Calculated properties

Compound  Space group  Functional  Result
monoclinic SrFeF5  P21/c, #14  r2SCAN+U  DOS effective mass md* of the conduction band 37 m_e; NC (300 K) 5.7e+21 cm^-3; splitting between the lowest CB and the next like-spin CB 0.00 eV; valence-band density-of-states effective mass 22 m_e; VB effective density of states at 300 K 2.5e+21 cm^-3; VB1–VB2 splitting in the spin channel of the VBM 0.00 eV
Na5CoF8  Cmmm  r2SCAN+U  DOS effective mass md* of the conduction band 12 m_e; NC (300 K) 9.8e+20 cm^-3; splitting between the lowest CB and the next like-spin CB 0.11 eV; energy distance to the bottom of the conduction band of opposite spin 4.16 eV; hole eff. mass 32 m_e; valence-band density-of-states effective mass 13 m_e
CsPu2Br6  C2/m  r2SCAN+rVV10  DOS effective mass md* of the conduction band 8.6 m_e; NC (300 K) 6.3e+20 cm^-3; splitting between the lowest CB and the next like-spin CB 0.05 eV; energy distance to the bottom of the conduction band of opposite spin 1.46 eV; valence-band density-of-states effective mass 16 m_e; VB effective density of states at 300 K 1.6e+21 cm^-3
La2CuScS5  Cmc21  DFT-r2SCAN  DOS effective mass md* of the conduction band 2.0 m_e; NC (300 K) 7.2e+19 cm^-3; gap to the next-higher conduction band 0.30 eV; hole eff. mass 0.83 m_e; valence-band density-of-states effective mass 1.0 m_e; VB effective density of states at 300 K 2.5e+19 cm^-3